Computed values

When the reaction GeH4(g) → GeH3* + H* (dissociative adsorption) at the two atoms of one dimer (bare Si and bare Si) on otherwise Br-passivated Si(001)-2×1 surface (surface supercell of 2.36 nm²) is calculated with HSE06-D3(BJ)//r²SCAN+rVV10 (remark: r2SCAN+rVV10 missed its lab check on barriers), the E_a (relative to the adsorbed state) is 0.25 eV, the transition state energy with respect to the isolated reactants is -0.49 eV and the reverse activation energy is 2.09 eV.
When the etch step (*N)2(*NH)SiF + HCOOH(g) → (*N)2SiF(OCHO)···*NH2 (HCOOH adding across the Si-N back bond (to *NH)) on β-Si₃N₄(0001) with 6.0 × 10^14 cm⁻² NH₂ and 6.0 × 10^14 cm⁻² NH (cell area 1.50 nm²) is calculated with HSE06-D3(BJ)//r²SCAN+rVV10 (remark: r2SCAN+rVV10 missed its lab check on barriers; a lower path may exist), the activation energy E_a, referenced to the adsorbed state is 1.16 eV, the TS energy relative to separated reactants is 0.50 eV and the reverse barrier from an intermediate is 0.21 eV.
When the etch step (*O)3Si(OH) + HF(g) → (*O)3SiF + H2O(g) (HF replacing OH) on amorphous SiO2 with 2.1 OSiMe3 and 2.1 OH per nm² (at the Si that starts bonded to O at 1.60, O at 1.61, O at 1.62 and O at 1.65 Å, whose 1.62 Å bond breaks, 1.45 nm² cell) is calculated with HSE06-D3(BJ)//r²SCAN+rVV10 (remark: r2SCAN+rVV10 missed its lab check on barriers; one patch of a glass that a learned potential made; one site of one small amorphous model), the forward barrier from the adsorbed state is 1.19 eV, the barrier height relative to the separated reactants is 0.74 eV and the reverse barrier height measured from the adsorbed product state is 1.36 eV.
We ran rev-vdW-DF2//r²SCAN+rVV10 on the etch step (*Ge)(*GeH)(*Si)Si(OH) + HF(g) + H2O(g) → (*Ge)(*GeH)SiF(OH) + *SiH + H2O(g) (HF breaking the Si-Si back bond, with H2O as the proton's relay) on slab of Si₀.₅Ge₀.₅(100) with OH and H bonded to the Si and Ge atoms of each dimer, respectively, on alternating sides of the row (scission of the 2.36 Å bond at the Si center initially coordinated by one O (1.66 Å), one Si (2.36 Å) and two Ge (2.40, 2.47 Å), 1.22 nm² cell) (remark: r2SCAN+rVV10 missed its lab check on barriers; one random arrangement of the alloy; other bonds change too) and found that its forward barrier from the adsorbed state is 1.44 eV, its barrier height relative to the separated reactants is 0.19 eV and its reverse barrier height measured from the adsorbed product state is 1.56 eV.
When the reaction O-H* + MoOCl4 → O-MoOCl3* + HCl on amorphous Al₂O₃ surface with an OH density of 7.2 nm⁻² (supercell area of 1.11 nm²) is calculated with r²SCAN+rVV10 (remark: this method missed its lab check on barriers; includes a surface proton's move; one patch of a glass that a learned potential made; other bonds change too; the slab has a lower form), the activation energy E_a referenced to the adsorbed state is 0.35 eV.